First-principles data

Calculations on the rubidium barium antimonide RbBaSb (P63/mmc, no. 194) with r²SCAN+rVV10 yield a ρ_calc of 4.82 g/cm³, an energy relative to competing phases of -67 meV atom⁻¹ and an atomization energy per atom of 2.97 eV per atom.
Calculations on ZnSc2S4 thiospinel with r2SCAN yield a ρ_calc of 3.26 g/cm³, an energy relative to competing phases of 3 meV atom⁻¹ and an atomization energy per atom of 4.90 eV per atom.
Calculations on the nickel chromium oxide NiCrO3 (P21/c, no. 14) with r²SCAN+rVV10 yield a ρ_calc of 5.69 g/cm³, an energy relative to competing phases of 21 meV atom⁻¹, an atomization energy per atom of 5.25 eV per atom and a total density of states (TDOS) at EF of 0.21 per eV per atom.
With r²SCAN+rVV10, we obtain for TlSe-type In0.5Ga0.5Se (I4/mcm, no. 140) a ρ_calc of 5.62 g/cm³, an energy relative to competing phases of 86 meV atom⁻¹, an atomization energy per atom of 3.35 eV per atom and a total density of states (TDOS) at EF of 0.03 per eV per atom.